Simulation summary

r²SCAN + spin-orbit coupling run on NaTl in Cmcm, r2SCAN structure, axes c < b < a finished: ballistic conductance per area (across the (111) plane) = 0.297 ×10¹⁵ S/m²
RPBE run on niobium monosulfide in P-6m2, no. 187 (remark: not checked against measurements) finished: ballistic conductance per area (across the (0001) plane) = 1.08 ×10¹⁵ S/m², ballistic conductance per area (across the (10-10) plane) = 0.821 ×10¹⁵ S/m², ballistic conductance per area (across the (11-20) plane) = 0.825 ×10¹⁵ S/m², ballistic conductance per area (across the (10-11) plane) = 0.949 ×10¹⁵ S/m², ballistic conductance per area (mean over all planes) = 0.919 ×10¹⁵ S/m²
HSE06 run on LuNi2Ge2 in I4/mmm, no. 139, crystal structure from r2SCAN finished: ballistic conductance per area (across the (001) plane) = 0.819 ×10¹⁵ S/m², ballistic conductance per area (across the (100) plane) = 0.647 ×10¹⁵ S/m², ballistic conductance per area (across the (110) plane) = 0.624 ×10¹⁵ S/m², ballistic conductance per area (across the (101) plane) = 0.691 ×10¹⁵ S/m², ballistic conductance per area (across the (111) plane) = 0.647 ×10¹⁵ S/m²
PBEsol run on L21 Rh2CuSn (remark: not checked against measurements) finished: ballistic conductance per area (across the (001) plane) = 0.586 ×10¹⁵ S/m², ballistic conductance per area (across the (110) plane) = 0.536 ×10¹⁵ S/m², ballistic conductance per area (across the (111) plane) = 0.556 ×10¹⁵ S/m², ballistic conductance per area (mean over all planes) = 0.557 ×10¹⁵ S/m²
LAK run on zirconium tin carbide MAX phase, crystal structure from r2SCAN finished: ballistic conductance per area (across the (0001) plane) = 0.348 ×10¹⁵ S/m², ballistic conductance per area (across the (10-10) plane) = 0.554 ×10¹⁵ S/m², ballistic conductance per area (across the (11-20) plane) = 0.559 ×10¹⁵ S/m², ballistic conductance per area (across the (10-11) plane) = 0.555 ×10¹⁵ S/m²
LAK run on ZrPdSi in Pnma, r2SCAN structure, axes b < a < c (remark: its Fermi surface is small, so slight doping could change this greatly) finished: ballistic conductance per area (across the (001) plane) = 0.0435 ×10¹⁵ S/m², ballistic conductance per area (across the (100) plane) = 0.0450 ×10¹⁵ S/m², ballistic conductance per area (across the (010) plane) = 0.0571 ×10¹⁵ S/m², ballistic conductance per area (across the (110) plane) = 0.0558 ×10¹⁵ S/m², ballistic conductance per area (across the (101) plane) = 0.0437 ×10¹⁵ S/m², ballistic conductance per area (across the (011) plane) = 0.0543 ×10¹⁵ S/m²
r²SCAN + spin-orbit coupling run on BaMo3Se3 in P63/m, no. 176, crystal structure from r2SCAN finished: ballistic conductance per area (across the (0001) plane) = 0.346 ×10¹⁵ S/m², ballistic conductance per area (across the (10-10) plane) = 0.0554 ×10¹⁵ S/m², ballistic conductance per area (across the (11-20) plane) = 0.0550 ×10¹⁵ S/m², ballistic conductance per area (across the (10-11) plane) = 0.311 ×10¹⁵ S/m²
HSE06 run on tetragonal NiZn (remark: not checked against measurements) finished: ballistic conductance per area (across the (001) plane) = 1.05 ×10¹⁵ S/m², ballistic conductance per area (across the (100) plane) = 0.672 ×10¹⁵ S/m², ballistic conductance per area (across the (110) plane) = 0.576 ×10¹⁵ S/m², ballistic conductance per area (across the (101) plane) = 0.778 ×10¹⁵ S/m², ballistic conductance per area (across the (111) plane) = 0.729 ×10¹⁵ S/m², ballistic conductance per area (mean over all planes) = 0.759 ×10¹⁵ S/m²
HSE06 run on gamma-TiCu (remark: not checked against measurements) finished: ballistic conductance per area (across the (001) plane) = 0.405 ×10¹⁵ S/m², ballistic conductance per area (across the (100) plane) = 0.683 ×10¹⁵ S/m², ballistic conductance per area (across the (110) plane) = 0.643 ×10¹⁵ S/m², ballistic conductance per area (across the (101) plane) = 0.646 ×10¹⁵ S/m², ballistic conductance per area (across the (111) plane) = 0.624 ×10¹⁵ S/m², ballistic conductance per area (mean over all planes) = 0.599 ×10¹⁵ S/m²
r²SCAN + spin-orbit coupling run on orthorhombic palladium monosilicide, after r2SCAN structural relaxation, unit cell with b < a < c finished: ballistic conductance per area (across the (001) plane) = 0.457 ×10¹⁵ S/m², ballistic conductance per area (across the (100) plane) = 0.610 ×10¹⁵ S/m², ballistic conductance per area (across the (010) plane) = 0.488 ×10¹⁵ S/m², ballistic conductance per area (across the (110) plane) = 0.540 ×10¹⁵ S/m², ballistic conductance per area (across the (101) plane) = 0.579 ×10¹⁵ S/m², ballistic conductance per area (across the (011) plane) = 0.496 ×10¹⁵ S/m²
LAK run on Ca3Rh8B6 in Fmmm, no. 69, r2SCAN-optimized geometry with lattice parameters a < b < c finished: ballistic conductance per area (across the (111) plane) = 0.344 ×10¹⁵ S/m²
HSE06 run on SrAg5 in P6/mmm, no. 191, crystal structure from r2SCAN finished: ballistic conductance per area (across the (0001) plane) = 0.759 ×10¹⁵ S/m², ballistic conductance per area (across the (10-10) plane) = 0.534 ×10¹⁵ S/m², ballistic conductance per area (across the (11-20) plane) = 0.546 ×10¹⁵ S/m², ballistic conductance per area (across the (10-11) plane) = 0.701 ×10¹⁵ S/m²
r2SCAN run on CaCu5-type LaCu5 in P6/mmm, r2SCAN structure finished: ballistic conductance per area (across the (0001) plane) = 0.915 ×10¹⁵ S/m², ballistic conductance per area (across the (10-10) plane) = 0.587 ×10¹⁵ S/m², ballistic conductance per area (across the (11-20) plane) = 0.599 ×10¹⁵ S/m², ballistic conductance per area (across the (10-11) plane) = 0.842 ×10¹⁵ S/m²
PBEsol run on MgNi3B2 in P6422, no. 181, crystal structure from r2SCAN finished: ballistic conductance per area (across the (0001) plane) = 0.232 ×10¹⁵ S/m², ballistic conductance per area (across the (10-10) plane) = 0.154 ×10¹⁵ S/m², ballistic conductance per area (across the (11-20) plane) = 0.157 ×10¹⁵ S/m², ballistic conductance per area (across the (10-11) plane) = 0.182 ×10¹⁵ S/m²
r2SCAN run on Li7Sn2 in Cmmm, r2SCAN structure, axes c < a < b finished: ballistic conductance per area (across the (001) plane) = 0.205 ×10¹⁵ S/m², ballistic conductance per area (across the (100) plane) = 0.139 ×10¹⁵ S/m², ballistic conductance per area (across the (010) plane) = 0.0712 ×10¹⁵ S/m², ballistic conductance per area (across the (110) plane) = 0.122 ×10¹⁵ S/m², ballistic conductance per area (across the (101) plane) = 0.201 ×10¹⁵ S/m², ballistic conductance per area (across the (011) plane) = 0.200 ×10¹⁵ S/m²
r²SCAN + spin-orbit coupling run on Ca2InN in Cmcm, no. 63, r2SCAN-relaxed structure, a < c < b finished: ballistic conductance per area (across the (111) plane) = 0.293 ×10¹⁵ S/m²